First-principles data

W₂MnB₂ (P4/mbm)
functional: GGA-PBEsol
resistivity at 300 K (a): 22 μΩ cm
resistivity at 300 K (c): 37 μΩ cm

BaAuZn₂Ge (I4mm)
functional: r²SCAN
resistivity at 300 K (a): 26 μΩ cm
resistivity at 300 K (c): 20 μΩ cm

LaPtGa₆ (P4/mmm)
functional: r²SCAN
resistivity at 300 K (a): 18 μΩ cm
resistivity at 300 K (c): 37 μΩ cm

CaLaSn₂ (Amm2)
functional: r²SCAN
resistivity at 300 K (a): 45 μΩ cm
resistivity at 300 K (b): 220 μΩ cm
resistivity at 300 K (c): 140 μΩ cm

TaW₃ (P4/mmm)
functional: PBEsol + SOC
resistivity at 300 K (a): 4.6 μΩ cm
resistivity at 300 K (c): 4.4 μΩ cm

ScCoB₄ (Pbam)
functional: GGA-PBEsol
resistivity at 300 K (a): 31 μΩ cm
resistivity at 300 K (b): 37 μΩ cm
resistivity at 300 K (c): 35 μΩ cm

Fe₅Pt (Cmmm)
functional: GGA-PBEsol
resistivity at 300 K (a): 3.9 μΩ cm
resistivity at 300 K (b): 3.6 μΩ cm
resistivity at 300 K (c): 4.8 μΩ cm

ScZrSnC (P6₃mc)
functional: PBEsol + SOC
resistivity at 300 K (a): 10 μΩ cm
resistivity at 300 K (c): 170 μΩ cm